Computed values

With transition-state theory on RPBE//r²SCAN+rVV10, we obtain for the reaction SiH2Cl2(g) → SiHCl2* + H* (dissociative adsorption) at the two atoms of one dimer (bare Si and bare Si) on clean Si(001)-2×1, calculated in a cell of four dimers (1.18 nm² cell) (remark: r2SCAN+rVV10 missed its lab check on barriers; a barrierless path may exist) a log10 of the rate of crossing the barrier in s⁻¹ (from the gas at 1 Torr, per free site, 400 °C) of -2.9, a log10 of the rate of crossing the barrier in s⁻¹ (from the gas at 1 Torr, per free site, 600 °C) of -1.8, a log10 of the rate of crossing the barrier in s⁻¹ (from the gas at 1 Torr, per free site, 800 °C) of -1.1 and a log10 of the rate of crossing the barrier in s⁻¹ (from the gas at 1 Torr, per free site, 1000 °C) of -0.6.